Calculated properties

Cs$_{2}$LiSb in No. 216
functional: GGA-PBEsol
electron band mass: 0.16 m_0

CdMg$_{2}$O$_{4}$Zn in No. 115, uniaxial strain ε = +0.5% along [001]
functional: r²SCAN+D3(BJ)-ATM
direction-averaged optical dielectric constant: 3.693
directionally averaged long-wavelength refractive index: 1.922

AgAlO$_{2}$ in No. 194, uniaxial strain ε = +2.25% along [1$\bar{1}$00]
functional: r²SCAN
a: 2.924 Å
c-axis lattice parameter: 12.23 Å
ρ$_{calc}$: 6.207 g/cm³
mean nearest-neighbor separation: 1.963 Å
shortest center-to-vertex distance in the Al coordination polyhedron: 1.914 Å
longest center-to-vertex distance in the Al coordination polyhedron: 1.949 Å
lab value: unstrained AgAlO2 (2H, P63/mmc): a = 2.896, c = 12.219 Å (single crystal, X-ray diffraction)

In$_{4}$N$_{3}$P in No. 156
functional: GGA-PBEsol
ΔE$_{f}$: 0.07 eV atom⁻¹